Computed values

Calculations on trigonal WCs₄TeO₆ in P3 with PET-MAD-S 1.6 (machine-learned potential) yield a volume of 27.2 Å³ per atom.
Calculations on MgCd2O3 in P-3m1 (-2% biaxial strain in the (0001) plane) with HSE06@PBE yield a theoretical band gap of 1.91 eV.